Computed values

gaseous GeMe2Et (name: ethyldimethylgermanium) was studied in ωB97M-V//ωB97X-D3(BJ), where its energy of the relaxed cation relative to the cation at the neutral geometry equals -1.00 eV and its energy change on structural relaxation of the anion after vertical electron attachment equals -0.65 eV.
Within LC-ωPBE-D3(BJ)/SMD//B3LYP-D4, the cleavage of the Si–H bond in the SiGe cluster model SiH(GeH<sub>3</sub>)F-H by aqueous F⁻ (plus 3 explicit H2O, etchant conc. 1 M, proceeding associatively) (remark: this method missed its lab check) is found to have a ΔG of the reactant complex vs. separated reactants (25 °C) of 42.5 kJ/mol, a G(adduct intermediate) − G(separated reactants) at 25 °C of 6.3 kJ/mol, a Gibbs energy of the second transition state relative to the separated reactants (Si-O forms, Si-H breaks and 2 H transfers, 25 °C) of 100.3 kJ/mol and a free energy of the product complex with respect to the isolated reactants at 25 °C of -73.7 kJ/mol.